Compound & Symmetry & Theory & Electronic DOS in a window of about ±0.2 eV centered on the Fermi energy [states/eV per atom] & ⟨v_F⟩ [10⁵ m/s] & Spin polarisation of the electronic states near the Fermi level [%] & Highest spin magnetic moment among all atomic sites [Bohr magnetons] \\
\hline
CrFeCoZn & F-43m, cubic & DFT (LDA) & 1.502 & 1.063 & 33.44 & 2.536 \\